Computed values

When an O atom (bonded to 1 Ga and 3 Zn; to 1 Ga and 2 Zn without the defect; 2.98 Å from the defect) at interstitial H (charge -1; as a hydroxyl; nearest metals Zn at 2.3 Å, In at 2.6 Å, Zn at 2.9 Å, In at 2.9 Å and Ga at 2.9 Å) in amorphous InGaZnO4 of low density (5.53 g/cm³) is calculated with LAK on r²SCAN geometries (remark: such values missed their lab check; a learned potential made the glass; metals trap two of the electrons, and in HSE06 such forms are almost never as stable as charge +1), the C_Q (e²qQ/h) of ¹⁷O is 2.50 MHz.